First-principles data

Sr₆Pb₂SO (space group Fm3̄m) was studied in r2SCAN0, where its calculated energy band gap equals 1.03 eV.
ZnSbI (space group Cmcm) was studied in revM11, where its calculated energy band gap equals 6.06 eV.
V2O5 (space group P-1) was studied in rev-vdW-DF2, where its calculated energy band gap equals 1.79 eV. Measurements on V2O5 (Pmmn) find a band gap of 2.17 eV (n-type, bulk oxide).
TaNbC (space group Fmmm) was studied in optB88-vdW, where its calculated energy band gap equals 0.00 eV.